DFT results

| Compound | System | Theory | Remark | Result |
|---|---|---|---|---|
| Cl dopant at the O site of amorphous In-Ga-O with cation ratio In:Ga = 1:5 | charge +1, as a chloride ion, with Cl bonded to Ga at 2.35 Å, Ga at 2.49 Å, Ga at 2.57 Å | DFT-r2SCAN | a learned potential made the glass | highest harmonic vibrational frequency of the defect atoms (host fixed) 283 1/cm; QTAIM charge of that Cl atom -0.64 e |
| O_i in low-density a-InGaZnO4 (ρ = 5.24 g/cm³) | charge -2, as an oxide ion, with O bonded to Ga at 1.91 Å, Zn at 1.94 Å, Zn at 2.25 Å, In at 2.29 Å | DFT-r2SCAN | a learned potential made the glass | highest harmonic vibrational frequency of the defect atoms (host fixed) 525 1/cm; QTAIM charge of that O atom -1.29 e |